DFT results

With r²SCAN, we obtain for the 193Ir Mössbauer spectrum of IrPtSb4 in P21/c a quadrupole splitting ΔEQ of Ir of -0.79 mm/s, a main component Vzz of the EFG tensor at Ir of -5.02 ×10²¹ V/m² and a ηQ(Ir) of 0.40. With r²SCAN, we obtain for orthorhombic URuSi in Pnma, #62 a worst-axis ρ0λ of 45.2 ×10⁻¹⁶ Ω m².